{"formula": "NaBi2TaO6", "sg": "R3", "case": "-3% biaxial strain in the (10-10) plane", "xc": "DFT (PBEsol)", "volume [Å³ per atom]": 13.8}